{"compound": "In-Ga-O in the amorphous phase (In:Ga at. ratio 1:5)", "system": "O atom (bonded to 3 Ga; 3.99 Å from the defect) at interstitial H (charge +1; as a hydroxyl; nearest metals Ga at 2.5 Å, Ga at 2.6 Å, In at 2.8 Å, Ga at 2.8 Å and In at 2.9 Å)", "method": "r²SCAN", "remark": "not checked against measurements; a learned potential made the glass; without the cell's charged background, about 0.2 eV higher per unit of positive charge; with the core hole its sign may differ", "initial-state O 1s binding-energy shift (relative to its element's mean in the defect-free film) [eV]": 0.22, "initial-state O 1s binding-energy shift (relative to the same atom without the defect) [eV]": 0.02}
{"compound": "pristine InP(110)", "system": "reaction In(CH3)3(g) → In(CH3)2* + CH3* (dissociative adsorption; In(CH3)2 goes to the P atom and CH3 to the In atom) at two top atoms that face each other across a trough (bare In and bare P), 1.47 nm² cell", "method": "r²SCAN+rVV10", "remark": "not checked against measurements", "adsorption energy before reaction (negative if bound) [eV]": -1.41, "reaction energy (from the separated reactants to the product) [eV]": -1.41}
{"compound": "orthorhombic perovskite PbZrO₃", "space_group": "Pbam", "system": "Auᵢ, with the pure elements as reservoirs", "method": "r²SCAN with HSE06 band edges", "remark": "a lower state may be missing; not checked against measurements", "formation energy with Fermi level in mid gap [eV]": 2.87, "most stable charge with Fermi level in mid gap [e]": 1}
{"compound": "decomposition of surface-bound RuH₂(PF₃)₄ to surface-bound RuH(PF₃)₄ and H on Ru(0001) with 7.5 coadsorbed O atoms per nm²", "system": "1.59 nm² cell", "method": "rev-vdW-DF2", "remark": "this method missed its lab check on clean surfaces' barriers", "energy of the transition state relative to the gas-phase reactant [eV]": -0.53}
{"compound": "hydroxylated α-Al2O3(0001), with 15.3 bridging OH per nm², then modified (added HCl: 0.7 per nm²)", "system": "recoil ejection of Cl from the surface, kick along the outward normal to the Cl atom, which has no covalent bonds to the surface and is outermost, 1.37 nm² cell at 0 K, one trajectory after a recoil of 6.084 eV", "method": "r²SCAN molecular dynamics", "force pulling the Cl back (at 10.3 fs) [eV/Å]": 1.41, "force pulling the Cl back (at 19.3 fs) [eV/Å]": 1.26, "force pulling the Cl back (at 28.3 fs) [eV/Å]": 1.07, "force pulling the Cl back (at 38.8 fs) [eV/Å]": 0.85, "force pulling the Cl back (at 50.8 fs) [eV/Å]": 0.67}
{"compound": "interstitial H near the Si(001)/HfSiO₄ interface", "system": "7.9 Å into the Si from interface 2, the lower (001) face of Si against HfSiO4, bonded to 2 Si at charge +1, bonded to 1 Si at charge -1", "method": "HSE", "remark": "one site in one model; a metastable level; this method missed its lab check", "transition level above valence band of Si (+1/0) [eV]": 0.83, "transition level below conduction band of Si (+1/0) [eV]": 0.29, "transition level above valence band of amorphous HfSiO4 (+1/0) [eV]": 4.09, "transition level below conduction band of amorphous HfSiO4 (+1/0) [eV]": 1.81, "transition level above valence band of Si (0/-1) [eV]": 0.73, "transition level below conduction band of Si (0/-1) [eV]": 0.40}
{"compound": "aqueous oxidation of the Ge-Ge bond of GeH3-GeH3 (a cluster model of germanium) by H2O2", "system": "3 further explicit waters, etchant at 1 mol/L, one-step oxidation", "method": "LC-ωPBE-D3(BJ)/SMD//B3LYP-D4", "remark": "this method missed its lab check; ωB97M-V's barriers for Ge and SiGe are far above those from measured etch rates", "log10 of the Eyring rate per bond in s⁻¹ (25 °C, 1 mol/L of etchant)": -21.5}
{"compound": "substitutionally Sn-doped MgZnO₂ (Pmc21, 6.25% of Mg sites, 1.3×10²¹ cm⁻³)", "system": "ordered alloy, periodic array of neutral dopants, at the undoped r2SCAN lattice, no spin-orbit coupling", "method": "HSE06 on r²SCAN geometries", "remark": "not checked against measurements", "calculated mean energy of the Sn s level in the gap (above the valence band edge) [eV]": 1.98, "calculated bottom of the Sn s level in the gap (above the valence band edge) [eV]": 1.96, "calculated top of the Sn s level in the gap (above the valence band edge) [eV]": 2.02, "filling of the Sn s level in the gap [%]": 100, "share on Sn of the Sn s level in the gap [%]": 34}
{"compound": "zinc-blende GaP", "space_group": "F-43m", "system": "Cl on P's site, neutral, Cl relaxed off the site, 1e20 defects/cm³", "method": "PBEsol (partly with r²SCAN force constants) + T-matrix and Boltzmann transport", "remark": "the same calculation in r2SCAN missed its lab check; rough, as an atom is too loosely held to be harmonic", "reduction of the lattice thermal conductivity at 300 K [%]": 76, "added thermal resistivity at 300 K [m K/kW]": 34}
{"compound": "second transition state in the aqueous cleavage of the Si-O bond of SiH2(SiH3)-OH (a cluster model of silicon) by water (helped by H3PO4)", "system": "3 further explicit waters, etchant at 1 mol/L, associative path; at this point: Si-O breaks and H transfer", "method": "B3LYP-D4/C-PCM", "Si-O distance (bond to the leaving group) [Å]": 2.728, "magnitude of the imaginary frequency [cm-1]": 556}
{"compound": "Ga-Zn-O in the amorphous phase (Ga:Zn at. ratio 1:5)", "system": "Zn atom (bonded to 4 O; 3.45 Å from the defect) at interstitial H (charge +1; as a hydroxyl; nearest metals Zn at 2.4 Å, Zn at 2.5 Å, Zn at 2.5 Å, Zn at 2.6 Å and Zn at 2.6 Å)", "method": "r²SCAN", "remark": "not checked against measurements; a learned potential made the glass; without the cell's charged background, about 0.2 eV higher per unit of positive charge; with the core hole its sign may differ", "initial-state Zn 1s binding-energy shift (relative to its element's mean in the defect-free film) [eV]": -0.25, "initial-state Zn 1s binding-energy shift (relative to the same atom without the defect) [eV]": -0.08}
{"compound": "m-HfO₂", "system": "Si_Hf-Si_Hf, net spin 0 μB at charge -2 and 1 μB at charge -3, in a metastable form at charge -2", "method": "r²SCAN", "remark": "a lower electronic state was found; one charge is never the lowest (negative U); the pair isn't bound at some charges; other motions may carry the capture; one vibration describes it poorly; one charge would lose its carrier to a band; the host also self-traps holes; from an extrapolated curve; such barriers missed their lab check, and real ones can be far lower", "Marcus capture barrier (hole capture at charge -3) [eV]": 1.15}
{"compound": "sinoite (Si₂N₂O)", "system": "O_N-Al_Si, charge 0", "method": "r²SCAN", "remark": "such values missed their lab check", "initial-state O 1s binding-energy shift from the perfect crystal (one atom 0.9 Å from the defect's centre) [eV]": 1.77, "initial-state O 1s binding-energy shift from the perfect crystal (one atom 2.2 Å from the defect's centre) [eV]": -0.94, "initial-state N 1s binding-energy shift from the perfect crystal (one atom 2.2 Å from the defect's centre) [eV]": -0.73, "initial-state N 1s binding-energy shift from the perfect crystal (one atom 2.3 Å from the defect's centre) [eV]": -0.75, "initial-state Si 2p binding-energy shift from the perfect crystal (mean over 2 atoms 2.3 Å from the defect's centre) [eV]": 0.74, "initial-state O 1s binding-energy shift from the perfect crystal (one atom 2.8 Å from the defect's centre) [eV]": 0.35}
{"compound": "gas-phase ligand exchange Sn(N(CH3)2)4 + Zn(C2H5)2 → Sn(N(CH3)2)3(C2H5) + Zn(N(CH3)2)(C2H5)", "method": "PBE0-D3(BJ)//ωB97X-D3(BJ)", "remark": "not checked against measurements", "activation enthalpy at 298 K (from separated reactants, singlet path) [kJ/mol]": -14.4}
{"compound": "TaSi₂", "space_group": "P6₂22", "system": "Cd_Si", "method": "optB86b-vdW on r²SCAN geometries", "remark": "not checked against measurements", "solution energy (against bulk Cd and bulk Si) [eV]": 1.99}
{"compound": "gas-phase dissociation PdMe2(PMe3) → PdMe(PMe3) + CH3", "method": "PBE0-D3(BJ)//ωB97X-D3(BJ)", "remark": "not checked against measurements", "bond dissociation energy at 0 K [eV]": 1.93}
{"compound": "H-covered Si(001)-2×1, strained by −1.5% in its plane", "system": "reaction H* + H* → H2(g) (recombinative desorption; both atoms leave one Si atom) with both atoms from the first of two neighbouring top atoms that aren't dimerised (SiH-H and SiH-H), 2.29 nm² cell", "method": "ωB97M-V//r²SCAN+rVV10", "remark": "r2SCAN+rVV10 missed its lab check on barriers; a higher saddle may lie on the way", "reverse barrier (from the adsorbed products) [eV]": -0.05}
{"compound": "SiO₂(101) (α-cristobalite, 4.9 single silanols/nm²)", "system": "reaction O-W(NtBu)2(NMe2)* + N2H4 → O-W(NtBu)2(NHNH2)* + HNMe2 (co-reactant's ligand exchange; following O-H* + W(NtBu)2(NMe2)2 → O-W(NtBu)2(NMe2)* + HNMe2; the grafted W is bonded to one O of the surface), 1.63 nm² cell", "method": "r²SCAN+rVV10", "remark": "charges from the smooth valence density", "Bader charge of the reacting W atom at the transition state [e]": 2.53, "Bader charge of the reacting H atom at the transition state [e]": 0.50}
{"compound": "entrance-channel complex of the gas-phase TaF₅ + GeH₃ → TaF₄ + GeH₃F abstraction", "system": "doublet", "method": "r²SCAN-D4//ωB97X-D3(BJ)", "remark": "not checked against measurements; strong spin-orbit coupling is left out", "enthalpy at 298 K relative to the separated reactants [kJ/mol]": -21.4}
{"compound": "a-InGaZnO (In:Ga:Zn = 2:1:2)", "system": "Zn atom (bonded to 5 O; 3.88 Å from the defect) at an O vacancy with one H 2.9 Å away (charge -1; as H on metal; the missing O was bonded to 2 Ga and 1 Zn; the metals nearest to the vacant site are In at 2.1 Å, In at 2.1 Å, Zn at 2.2 Å, Zn at 3.3 Å and Ga at 3.4 Å)", "method": "r²SCAN", "remark": "not checked against measurements; a learned potential made the glass; it may ionize in a larger cell; metals trap two of the electrons, and in HSE06 such forms are almost never as stable as charge +1; includes a lasting rearrangement of the glass; without the cell's charged background, about 0.2 eV higher per unit of positive charge; with the core hole its sign may differ", "initial-state Zn 1s binding-energy shift (relative to its element's mean in the defect-free film) [eV]": -0.24, "initial-state Zn 1s binding-energy shift (relative to the same atom without the defect) [eV]": 0.01}
{"compound": "pristine iridium (111) substrate", "system": "Cl atom (bonded to P; one of 3 alike) of intact adsorbed PCl3, coverage 0.98 per nm²", "method": "PBEsol ΔSCF on r²SCAN+rVV10 geometries", "remark": "its lab check passed, but had no case like this; at best metastable, as a reacted form is lower", "core-level Cl 2p3/2 binding energy (from the Fermi level, calibrated to one measured line) [eV]": 199.14}
{"compound": "Pca2₁ ZrO₂ with 6.25% Ce on the cation sites", "system": "(001) film at +3% biaxial strain, one quasi-random Zr30Ce2O64 cell, uniform polarization reversal with oxygen crossing the cation planes, through Pbcm", "method": "LDA", "remark": "not checked against measurements", "switching barrier [meV per formula unit]": 125.9, "energy of the reversed state relative to the start, with the dopants left in place [meV per formula unit]": -0.1, "spontaneous polarization (half the charge switched along c) [μC/cm²]": 71.0}
{"compound": "first-order saddle point on the gas-phase protolysis pathway from Ga(CH₃)₃ + CH₃CH₂OH to Ga(CH₃CH₂O)(CH₃)₂ + CH₄", "system": "singlet path", "method": "ωB97X-D3(BJ)", "magnitude of the imaginary frequency [cm-1]": 1375, "Ga-H distance (additional bond between the two reactants) [Å]": 1.86, "Ga-H Mayer bond order (additional bond between the two reactants)": 0.12, "total Hirshfeld charge on the first reactant's atoms [e]": 0.04}
{"compound": "(211) twin boundary in θ-CuAl₂ with Mg at the Al site", "system": "2.71 solute atoms per nm²", "method": "r²SCAN + Landauer transport", "remark": "this method missed its lab check on pure metals' clean boundaries; may include another fault beside the boundary; may not be converged", "specific resistance added to the clean boundary's [fΩ m²]": 0.121, "specific resistance [fΩ m²]": 1.03, "mean electron reflection probability [%]": 49.6, "Landauer conductance per area [×10¹⁵ S/m²]": 0.4793}
{"compound": "adsorbed SiH₂CH₃ on the mixed Ni/Si-terminated (111) surface of NiSi with an ethylcyclopentadienyl (EtCp) precoverage of 1.9 per nm²", "system": "1.54 nm² cell", "method": "rev-vdW-DF2", "shortest bond from adsorbate Si to surface Si [Å]": 2.36, "C-H bond length within the adsorbate [Å]": 1.10, "C-Si bond length within the adsorbate [Å]": 1.89, "Si-H bond length within the adsorbate [Å]": 1.50}
{"compound": "non-crystalline Al₂O₃ confined between the (001) faces of two TiN electrodes", "system": "Ti atom (bonded to 5 N at 2.03 to 2.14 Å and 1 O at 2.21 Å; bonded to the added O; 4.2 Å into the electrode from the electrode's outer plane) at O on N's site (4.2 Å into the electrode from the electrode's outer plane) in a stack", "method": "r²SCAN", "remark": "one small model of the interface; the stack has a lower, rebuilt form", "Bader charge of Ti (ground state) [e]": 1.83}
{"compound": "perovskite SrZrO3 with 2 Hf for Zr in 8 formula units", "system": "one quasi-random cell, stress-free, space group P21/m, pseudocubic axes a ≤ b ≤ c", "method": "LDA", "remark": "not checked against measurements", "lattice constant a [Å]": 4.042, "lattice constant b [Å]": 4.055, "lattice constant c [Å]": 4.055, "volume per formula unit [Å³]": 66.45, "mean bond angle at the anions that join octahedra [degrees]": 154.5, "largest deviation of a cell angle from 90° [degrees]": 0.6}
{"compound": "Fe on 1L 1T-PtSe₂ (one adsorbed atom)", "method": "HSE06+D3(BJ)//r²SCAN+rVV10", "remark": "the same calculation in r2SCAN+rVV10 missed its lab check on metal adatoms; the program warned about an electronic state; may depend on the cell and k-mesh", "adsorption energy from the free atom (negative if bound) [eV]": -1.580}
{"compound": "pristine (0001) facet of Re", "system": "ordered monolayer of the thiol C12H26S (R-SH → RS* + ½ H2, R = dodecyl), 3.81 molecules per nm², 1 per cell", "method": "optB88-vdW on rev-vdW-DF2 geometries", "remark": "this kind of calculation missed its lab check; such changes were mostly too negative; noisy by about 0.05 eV", "change in work function on coating [eV]": -1.67}
{"compound": "β-Ga2O3", "space_group": "C2/m", "system": "Hf on Ga's site next to Zn on Ga's site, charge +1, spin 1/2, on the Ga site with 4 O at a mean 1.84 Å and the Ga site with 6 O at a mean 2.00 Å, about C1 symmetry, nucleus: Zn with 4 O at 1.90 to 1.98 Å, part of the defect, 1.98 Å from the atom with the most spin", "method": "r²SCAN on HSE06 geometries", "quadrupole coupling eQVzz/h of ⁶⁷Zn [MHz]": 20.3, "net spin on the atom (in its Voronoi cell) [electrons]": 0.009}
{"compound": "gas-phase dissociative ionization e⁻ + Zn(dmp)2 → Zn(dmp) + dmp⁺ (rearranged) + 2 e⁻", "system": "dmp: 3-dimethylaminopropyl", "method": "B2GP-PLYP-D3(BJ)//ωB97X-D3(BJ)", "remark": "not checked against measurements", "thermochemical threshold energy at 0 K [eV]": 8.23}
{"compound": "O loss from WO₂* to give WO* and O* on the Si-terminated (112) facet of tetragonal-phase WSi₂ already covered by 12.1 O adatoms per nm²", "system": "1.24 nm² cell", "method": "RPBE//rev-vdW-DF2", "remark": "the surface itself rearranges; the layer rearranges into a higher form than its reference, and a lower one may exist; may include a further rebuilding of the surface; no saddle, and the path may rise further", "energy of the proposed path's top above the separately adsorbed products [eV]": 0.64}